First-principles data

La5Co2Al3 (Cmcm) | r²SCAN | volume: 25.5 Å³/atom